First-principles data

We ran DFT (r2SCAN) on As₁₇H₉S₁₉ [P1, no. 1] and found that its clamped-ion permittivity ε∞ computed with the r2SCAN functional is 5.03. We ran hybrid DFT (HSE06) on MgVO2 [Fd-3m] and found that its calculated lowest direct bandgap is 3.08 eV, its crystal density is 4.64 g cm⁻³ and its energy relative to competing phases is -3 meV per atom. We ran HSEsol on Al₁₆PdPb₇Se₁₆S₁₆ [C2, no. 5] (remark: with spin-orbit coupling) and found that its energy relative to competing phases is 43 meV per atom. We ran DFT (r2SCAN) on LiTa3Si6N12 [P63/mcm] and found that its magnetic moment is 0.00 Bohr magnetons per atom. We ran DFT (r2SCAN) on MoTaC₂ [P6₃/mmc, no. 194] and found that its magnetic moment is 0.00 Bohr magnetons per atom. We ran DFT (r2SCAN) on a (001) slab of Sn₂Ba₅O₉ [I4/mmm, no. 139] and found that its surface formation energy is 0.54 J/m^2. We ran r2SCAN+rVV10 on arsenic anhydride (As₂O₅) [Pnma, no. 62] and found that its formation energy from the elements is -1.21 eV atom⁻¹. In experiments on As2O5 (P212121), the formation enthalpy is -921 kJ/mol (298 K). We ran DFT (r2SCAN) on a (201) slab of CuPt [P4/mmm, no. 123] and found that its work function is 5.06 eV. We ran r2SCAN+rVV10 on MgLi₂Br₄ [Fmmm, no. 69] and found that its crystal density is 3.71 g cm⁻³, its energy relative to competing phases is 28 meV per atom and its E_coh is 3.27 eV atom⁻¹. We ran r2SCAN+rVV10 on InBeMgCuTe₄ [I4̄, no. 82] and found that its formation energy from the elements is -0.51 eV atom⁻¹. We ran hybrid DFT (HSE06) on TaBi₃O₇ [C222₁, no. 20] and found that its formation energy from the elements is -1.72 eV atom⁻¹. We ran r2SCAN+rVV10 on a (001) slab of GaGe₂Bi [I4̄2d, no. 122] and found that its surface formation energy is 0.72 J/m^2.